Calculated properties

Within r2SCAN, cubic ordered V$_3$Ge$_{0.5}$Si$_{0.5}$ in Pm-3, no. 200 is found to have a computed energy band gap of 0.00 eV.

Cu2SnSiO6 in Pmm2 was studied in HSEsol (remark: not the ground state), where its computed energy band gap equals 2.50 eV.

Within PBEsol, GaAl2P3 in P3m1 (-2.4% biaxial strain in the (0001) plane) is found to have a computed energy band gap of 1.17 eV.

Within HSE06, tetragonal Al$_2$RhRu in P4/mmm, no. 123 is found to have a computed energy band gap of 0.00 eV.

Pt2CuAu in I4/mmm was studied in HSE12s, where its computed energy band gap equals 0.00 eV.

Within LDA, tetragonal TlF (thallium(I) fluoride) in P4/nmm, no. 129 is found to have a computed energy band gap of 2.45 eV.

Within rVV10, NaCdPO4 in I-4 (-1.5% biaxial strain in the (100) plane) is found to have a computed energy band gap of 2.93 eV.

Within HSE06, trigonal In$_2$Ti$_4$CO in P-3m1, no. 164 is found to have a computed energy band gap of 0.00 eV.